DFT-r2SCAN predicts that cubic IrKCs2F6 [Fm-3m, #225] has a net spin moment of 0.0 μ_B/atom.
r2SCAN+rVV10 predicts that orthorhombic CuLaBaS3 [Cmcm, #63] has a net spin moment of 0.0 μ_B/atom.
r2SCAN+rVV10 gives tetragonal Cd3K2Te4 [P42/mcm, #132] a net spin moment of 0.0 μ_B/atom.
r2SCAN+rVV10 gives rhombohedral Ba2SbI [R-3m, #166] a net spin moment of 0.0 μ_B/atom.
DFT-HSE06 gives trigonal HfLaSbO6 [P312, #149] a net spin moment of 0.0 μ_B/atom.
r2SCAN+rVV10 gives CsGaGeO4 [P63] a net spin moment of 0.0 μ_B/atom.
DFT-r2SCAN gives Zr4SiP [I422] a net spin moment of 0.0 μ_B/atom.
DFT-r2SCAN gives cubic MoKRb2F6 [Fm-3m, #225] (remark: the magnetic order is undecided) a net spin moment of 0.3 μ_B/atom.